First-principles data

bare α-Al2O3(0001), surface Al atom (bonded to 3 O, and to F of the adsorbate; 0.2 Å above the adsorbate-free surface's top heavy atom) beside intact adsorbed CF3COOH, coverage 0.73 per nm²; PBEsol ΔSCF on r2SCAN+rVV10 geometries (remark: its lab check passed, but had no case like this; at best metastable, as a reacted form is lower; a bond of the surface opens); Al 2p3/2 binding energy shift relative to the substrate peak 0.37 eV
the aqueous cleavage of the Zr-N bond of Zr(OH)3-NH2 (a cluster model of the oxidised surface of a nitride of Zr) by HF2⁻, 3 further explicit waters, etchant at 1 mol/L, a path on which the metal first binds the new group; PBE0-D3(BJ)/SMD//B3LYP-D4 (remark: this method missed its lab check; the metal has fewer neighbors than in many solids, so may react far more easily than its film; the metal may hold too few waters; ωB97M-V's barriers on metals are below measured ones); Gibbs free energy barrier at 25 °C (largest rise from the reactants or any preceding minimum) 43.4 kJ/mol; log10 of the per-bond transition state theory rate in s⁻¹ at 25 °C in 1 M etchant 5.2
amorphous In-Ga-Zn-O (In:Ga:Zn = 1:2:1), O atom (bonded to 1 In and 2 Ga at 1.86 to 2.15 Å), non-defective cell, melt-quench realization 4; r2SCAN with semicore states (remark: such values missed their lab check; a learned potential made the glass); nuclear quadrupole coupling constant C_Q of ¹⁷O 4.90 MHz
Ge–O bond cleavage in GeCl3-OGeH3 (a cluster model of GeO2) by HF in aqueous solution, 3 additional explicit water molecules, 1 M etchant, associative mechanism; ωB97M-V/C-PCM//B3LYP-D4 (remark: this method missed its lab check); reactant-complex free energy at 25 °C, referenced to the free reactants 41.3 kJ/mol; first transition-state Gibbs energy referenced to infinitely separated reactants (germanium–fluorine bond formation and 2 hydrogen transfers, 25 °C) 41.8 kJ/mol; Gibbs free energy at 25 °C of adduct intermediate Int1 referenced to the infinitely separated reactants 25.1 kJ/mol; Gibbs free energy ΔG at 25 °C of the second transition state, in which the Ge–O bond forms and hydrogen is transferred, referenced to infinitely separated reactants 42.3 kJ/mol; G(INT2, adduct) − G(separated reactants) at 25 °C 3.9 kJ/mol; Gibbs free energy of TS3 (Ge-O bond cleavage and H transfer) relative to the separated reactants at 25 °C 47.8 kJ/mol
4H-SiC (P63mc), B_i defect, 4H polytype, charge +2, spin 1/2, about C3v symmetry, nucleus: Si with 4 C at 1.87 to 1.94 Å, 2.46 Å from the atom with the most spin, mean of 3 alike; HSE06 hybrid DFT (remark: the isotropic part lacks core polarization); ²⁹Si A-tensor principal component of least magnitude -44.4 MHz; ²⁹Si principal hyperfine coupling constant (intermediate in magnitude) -45.7 MHz; ²⁹Si A-tensor eigenvalue of greatest magnitude -50.7 MHz
bcc W(110) / D022 Al3Nb(112) junction, stack given from the bottom up, 12/3 in-plane cell matching, maximum strain 1%, parallel close-packed rows; r2SCAN meta-GGA (remark: an idealized interface); net Bader charge per unit area of the lower W -6.2 e/nm²; net Bader charge per area of the upper Al3Nb 6.2 e/nm²
Rb atom inserted into amorphous Si3N4, q = +1, cell-to-cell mean; r2SCAN meta-GGA (remark: a learned potential made the glass); q_Bader(Rb) at the migration saddle 0.74 e; total spin moment at the transition state (TS) of the hop 0 μB; distance between Rb and the closest neighboring atom in the activated state of migration 2.48 angstrom; network deformation energy of the glass in the activated state of the diffusion hop 5.62 eV
O interstitial in an amorphous In-Zn mixed oxide (In:Zn = 1:3 by moles of metal), at a site where it rests at charge 0 as a peroxide ion, with O bonded to Zn at 2.06 Å, Zn at 2.06 Å, In at 2.40 Å, and O bonded to Zn at 1.96 Å, Zn at 2.16 Å, Zn at 2.24 Å; HSE06 hybrid DFT (remark: a learned potential made the glass; not checked against measurements, and a related check on crystals missed; a single hole may be bound too weakly; one site in one model; a lower form of another sort isn't counted); (0/-) charge transition level below the CBM -0.34 eV; acceptor ionization energy (0/-) 2.48 eV
amorphous In-Ga-Zn-O (In:Ga:Zn = 5:1:3), O atom (of a hydroxyl; neighbours Zn at 1.96 Å (which has 4 O), In at 2.10 Å (5 O); H at 0.975 Å; 0.97 Å from the defect) at interstitial H (charge -1; as a hydroxyl; nearest metals Zn at 2.4 Å, Zn at 2.5 Å, In at 2.5 Å, In at 2.9 Å and In at 3.3 Å); r2SCAN meta-GGA (remark: such values missed their lab check; a learned potential made the glass; it may ionize in a larger cell; metals trap two of the electrons, and in HSE06 such forms are almost never as stable as charge +1; includes a lasting rearrangement of the glass); nuclear quadrupole coupling constant C_Q of ¹⁷O -6.47 MHz; quadrupolar asymmetry 0.56
bare TiN(100), reaction butanal → C4H7O* + H* (by C-H scission, on the surface's metal atoms), 1.16 nm² cell, gas at 10 Pa; transition-state theory on rev-vdW-DF2//r2SCAN+rVV10 (remark: this method missed its lab check on sticking probabilities; assumes that the H is carried off); log10 of the site-normalized net reaction rate in s⁻¹ at 150 °C, with competing channels neglected 1.9; log10 of the site-normalized net reaction rate in s⁻¹ at 250 °C, with competing channels neglected 1.4; log10 of the site-normalized net reaction rate in s⁻¹ at 350 °C, with competing channels neglected 1.0; log10 of the site-normalized net reaction rate in s⁻¹ at 450 °C, with competing channels neglected 0.8
Ir(111)-(2×2)-O (θ = 1/4, fcc sites), O atom (bonded to H and O; donating an H bond to O) of intact adsorbed H2O2, areal coverage of 0.98 per square nanometer; RPBE ΔSCF on r2SCAN+rVV10 geometries (remark: not checked against measurements; at best metastable, as a reacted form is lower); shift in oxygen 1s binding energy from that of oxygen bonded to hydrogen and oxygen in H2O2 vapour, once the work function of the surface without the adsorbate is added -3.78 eV
α-cristobalite SiO2(101) surface with 4.9 single silanol groups per nm², band of the bend of OH bonded to Si (the higher in wavenumber of 2 such; one mode per cell) at the reacting site after the step Hf-O-H* + SiCl4 → Hf-O-SiCl3* + HCl (earlier: HfCl4 binds at O-H and loses Cl as HCl, then H2O replaces the grafted group's Cl with OH, releasing HCl (three times)), cell covering 1.6 square nanometres; r2SCAN+rVV10 (remark: such values missed their lab check in r2SCAN+rVV10; the product may have lower forms); harmonic frequency 1029 1/cm
amorphous InGaZnO4 of low density (5.24 g/cm³), O atom (bonded to 2 In and 1 Zn; 2.69 Å from the defect) at interstitial H (charge -1; as a hydroxyl; nearest metals Zn at 2.4 Å, In at 2.7 Å, Zn at 2.8 Å, In at 2.9 Å and In at 2.9 Å); r2SCAN meta-GGA (remark: not checked against measurements; a learned potential made the glass; it may ionize in a larger cell; metals trap two of the electrons, and in HSE06 such forms are almost never as stable as charge +1; without the cell's charged background, about 0.2 eV higher per unit of positive charge; with the core hole its sign may differ); ΔEB(O 1s, initial state) with respect to the pristine-film O average -0.64 eV; initial-state O 1s core-level binding energy shift relative to the same atom in the defect-free structure -0.02 eV
antipolar o-ZrO2 (001) film (Pbca, freestanding, 6 cation layers thick), reference cell for hkl: 10.1 × 5.3 × 5.1 Å, adsorbate loading per face: 5 H2O per 53 Å²; r2SCAN+rVV10 (remark: not checked against measurements; some molecules are loosely bound and turn easily; sensitive to the arrangement of H); average M–O_2c bond length at the lower-vacuum-level surface 2.02 angstrom; mean net Bader charge of O with 2 nearest-neighbor cations at the face with the lower E_vac -1.29 e; average M–O_3c bond length at the lower-vacuum-level surface 2.12 angstrom; mean net Bader charge of O with 3 nearest-neighbor cations at the face with the lower E_vac -1.33 e; mean d(cation–OH) for OH bonded to 1 cation on the face with lower E_vac 2.16 angstrom; mean Bader charge on OH coordinated to 1 cation on the lower-vacuum-level side -0.70 e
Ru (P63/mmc), randomly placed Si atoms on Ru sites, 6.2 per 100 lattice sites, atoms at rest, averaged over directions; r2SCAN + Kubo-Greenwood on PBEsol geometries (remark: not checked against measurements); residual (zero-temperature) resistivity 48.1 micro-ohm cm; ρ_res/c (c = defect concentration) 7.7 μΩ cm per % of sites
*SiHCl → *SiCl + *H over Mo(110); harmonic transition-state theory on r2SCAN+rVV10//rev-vdW-DF2 (remark: the same calculation in rev-vdW-DF2 missed its lab check on barriers); log10 of the forward rate constant in s⁻¹ at 200 °C 11.6; log10 of the forward rate constant in s⁻¹ at 300 °C 11.8; log10 of the forward rate constant in s⁻¹ at 400 °C 12.0; log10 of the site-normalized backward rate constant in s⁻¹ at unit coverages, 300 °C 7.6
monoclinic HfO2(-111) ALD starting surface with 2.3 terminal hydroxyls and 2.3 bridging hydroxyls (OH) per nm², reaction O-H* + O-Hf(C5H5)(NMe2)2* → (O)2Hf(C5H5)(NMe2)* + HNMe2 (later ligand exchange; following O-H* + HfCp(NMe2)3 → O-Hf(C5H5)(NMe2)2* + HNMe2; the grafted Hf is bonded to two O of the surface), cell cross-section 1.31 nm² parallel to the surface; r2SCAN+rVV10 (remark: not checked against measurements); reaction energy with products at infinite separation 0.96 eV; E_rxn, adsorbed final state, no desorption 0.35 eV; desorption energy of the gaseous product 0.61 eV
Re2Al intermetallic (I4/mmm), C_i defect; PBEsol + defect scattering theory (remark: not checked against measurements); direction-averaged residual resistivity per atomic percent in the dilute limit 19.5 μΩ cm per at.%
Cu3Al intermetallic (Pmmn), random vacancies on the Cu sublattice, 6.2 defects per 100 lattice sites, i.e. 8% of the Cu sublattice; DFT (PBEsol) (remark: a cell changed shape, which a film might not allow); RMS atomic displacement from lattice sites 0.10 angstrom; largest principal strain against the perfect crystal at equal volume (in any cell, uncertain by up to 2 points) 4.0 %
alpha-CaF2, H_i-H_i, ground-state structure at each charge state q; HSE06 hybrid DFT (remark: the pair may not be bound; not checked against measurements); (2+/0) charge transition level above the VBM 4.01 eV
surface-bound AlBrCl3 on aluminum-terminated Al3Ti(110); rev-vdW-DF2 (remark: some starts fell apart, so it may be short-lived); net QTAIM charge on the adsorbate -0.91 e; work-function difference between the surface with and without the adsorbate, one adsorbate per 1.4 nm² 0.80 eV; top harmonic vibrational frequency of the adsorbed species 548 1/cm
ferroelectric LiNbO3, Ru_Li defect; HSE06 hybrid DFT; spectral width of the emission at T = 300 K (h⁺ capture, initial q = +2) 0.67 eV
A-La2O3, H_i defect, charge +1, atom: O with 1 H at 0.98 Å and 6 La at 2.72 to 3.00 Å, 1.0 Å from the defect; PBEsol ΔSCF on r2SCAN geometries (remark: such values missed their lab check); O 1s XPS chemical shift vs. the equivalent site in the defect-free crystal 2.67 eV; O 1s BE shift referenced to the mean over O sites in the pristine host 2.41 eV
Si:HfO2 in the antipolar Pbca phase, 6.25 cation% Si, in-plane cell vectors of the polar phase's (001) plane scaled by +2% biaxial strain, own orientation of lowest energy, one special quasi-random Hf30Si2O64 cell; r2SCAN+rVV10 (remark: not checked against measurements); relative energy ΔE (vs. monoclinic film) 97.4 meV per formula unit
the reaction NiCl* → Ni* + Cl* on Ni-terminated δ-Ni2Si(100) (axes b < a < c); RPBE//rev-vdW-DF2; intrinsic activation energy of the surface step, from the adsorbed reactant 0.21 eV
La-doped wurtzite Al0.75Sc0.25N with La on 16.7% of cation sites, (0001) film, -1% biaxial strain, one Al28Sc12La8N48 SQS; r2SCAN meta-GGA (remark: not checked against measurements); c-axis longitudinal acoustic velocity with piezoelectric stiffening 7.73 km s⁻¹
the gas-phase dissociation TiMeCl2 → TiCl2 + CH3; PBE0-D3(BJ)//ωB97X-D3(BJ) (remark: not checked against measurements); energy required to break the bond at T = 0 K 2.47 eV
amorphous In-Ga-Zn-O (In:Ga:Zn = 1:1:2), Zn atom (with a share of the trapped electrons; neighbours O at 1.94, 2.02 and 2.02 Å; nearest metal In at 2.66 Å; 1.62 Å from the defect) at an O vacancy (charge 0; the missing O was bonded to 1 In, 1 Ga and 2 Zn; nearest metals Zn at 1.6 Å, In at 1.9 Å, Zn at 2.3 Å, Ga at 2.5 Å and Zn at 3.2 Å); r2SCAN meta-GGA (remark: not checked against measurements; a learned potential made the glass; it may ionize in a larger cell; includes a lasting rearrangement of the glass; with the core hole its sign may differ); ΔEB(Zn 1s, initial state) with respect to the pristine-film Zn average 0.45 eV; initial-state Zn 1s core-level binding energy shift relative to the same atom in the defect-free structure 0.27 eV
gaseous IrOBr4, name: tetrabromooxoiridium; ωB97M-V//ωB97X-D3(BJ); contribution of bromine 4p atomic orbitals to the molecular orbital holding the excess electron in the relaxed anion 40 %; contribution of iridium 5d atomic orbitals to the molecular orbital holding the excess electron in the relaxed anion 40 %; contribution of oxygen 2p atomic orbitals to the molecular orbital holding the excess electron in the relaxed anion 18 %; rms radius of the anion orbital holding the extra electron after geometry relaxation 2.0 angstrom
Pca2_1 Hf0.5Zr0.5O2 (001) slab in vacuum (6 cation layers), polar axis c, Hf and Zr in alternate planes, with 2 × (F⁻ added on the positive face and O replaced by F on the negative face) per 26 Å² cell, faces named by its polarization as cut; r2SCAN+rVV10 (remark: not checked against measurements; the film left that phase as it relaxed, and what it became depends on the search); effective coordination number CN_eff for cation plane 1, starting from the surface with positive polarization charge 5.9; effective coordination number CN_eff for cation plane 2, starting from the surface with positive polarization charge 6.7; effective coordination number CN_eff for cation plane 3, starting from the surface with positive polarization charge 6.7; effective coordination number CN_eff for cation plane 4, starting from the surface with positive polarization charge 6.7; effective coordination number CN_eff for cation plane 5, starting from the surface with positive polarization charge 6.7; effective coordination number CN_eff for cation plane 6, starting from the surface with positive polarization charge 5.9
CsCl-type LaZn (Pm-3m), geometry optimized at the r²SCAN level; r2SCAN + Boltzmann transport with a constant mean free path (remark: not checked against measurements; the lattice has imaginary phonons at 295 K in one or more functionals); transverse Lorentz-force magnetoresistance Δρ/ρ (mean over three axes, B × MFP = 100 T nm) 0.65 %; transverse Lorentz-force magnetoresistance Δρ/ρ (mean over three axes, B × MFP = 1000 T nm) 16 %; longitudinal orbital MR ratio [ρ(B) − ρ(0)]/ρ(0) at Bℓ = 100 T nm, three-axis mean 0.24 %; longitudinal orbital MR ratio [ρ(B) − ρ(0)]/ρ(0) at Bℓ = 1000 T nm, three-axis mean 3.3 %
Rh(C2H4)2(acac) adsorbed on Rh(111), acac: acetylacetonate; optB88-vdW//rev-vdW-DF2 (remark: the same calculation in rev-vdW-DF2 missed its lab check on binding energies); harmonic-oscillator adsorption free energy at 10 Pa, 200 °C -0.95 eV; harmonic-oscillator adsorption free energy at 10 Pa, 300 °C -0.62 eV; harmonic-oscillator adsorption free energy at 10 Pa, 400 °C -0.30 eV